Task: estimate the r²SCAN+rVV10 result for a loss peak (mostly the C-H stretch of CH2 bonded to C and two Rh) in the infrared difference spectrum (after less before, reacting groups only, field normal to the surface, 20 cm-1 line width) of the step Et* + H* → C2H6 (earlier: C2H6 dissociates at a bond to H) on clean (111) surface of rhodium (1.0 nm² per periodic cell) (remark: not checked against measurements; the product may have lower forms).
Answer: loss of infrared intensity per cell, expressed as that of a single line of equal height 6.3 km/mol